Simulation summary

According to RPBE, a neutral S-site vacancy in manganese sulfide (R-3m) (supercell size: 28 atoms) has a calculated widest gap near the Fermi level of 0.628 eV and a calculated gap between filled and empty levels of 0.628 eV.
At the LDA level, MgCdAl4O8 (F-43m) shows a calculated widest gap near the Fermi level of 3.667 eV and a calculated gap between filled and empty levels of 3.667 eV.
According to vdW-DF, a neutral Al vacancy (site 1 of 3) in Al6P5N (P31m) (36-atom cell) (remark: doubtful: the moment doesn't fit the electron count, so bands are partly filled on this k-mesh) has a calculated widest gap near the Fermi level of 1.352 eV and a calculated gap between filled and empty levels of 0.000 eV.
At the r2SCAN level, S substituting for Br (site 2 of 2) in Ba4GeBr4 (P-43m) (25% S) shows a calculated widest gap near the Fermi level of 0.356 eV and a calculated gap between filled and empty levels of 0.356 eV.